Computed values

r2SCAN+rVV10 gives NbCoAs in No. 62 a largest site-resolved magnetic moment of 0.83 μB, a saturation magnetisation μ_0M_s of 0.23 T, a spin polarization ratio at the Fermi energy (absolute value) of 6 % and a magnetic energy difference ΔE = E_other − EFM (lowest-energy other order) of 23 meV per magnetic atom.
r2SCAN+U+rVV10 gives Mn₃(SeO₃)₄ in No. 14 a largest site-resolved magnetic moment of 4.08 μB, a saturation magnetisation μ_0M_s of 0.00 T and a magnetic energy difference ΔE = E_other − EFM (lowest-energy other order) of -15 meV per magnetic atom.